Calculated properties

Crystal  Space group  Functional  Theoretical bandgap [eV]
PbCaF4  R-3m, No. 166  GW (G0W0@PBE)  6.97